| Crystal | System | Theory | Remark | Shortest nonbonded F···Si distance between adsorbate F and surface Si [Å] | Largest change in d(C–F) from the free to the adsorbed molecule [Å] |
|---|---|---|---|---|---|
| hexafluoroacetylacetone (enol) adsorbed on amorphous SiO2 with 4.1 F per nm² | intact molecule, surface coverage 0.69 nm^-2 | r2SCAN+rVV10 | one small patch, and a learned potential made the glass; the surface is metastable, as it has a lower form | 3.20 | 0.014 |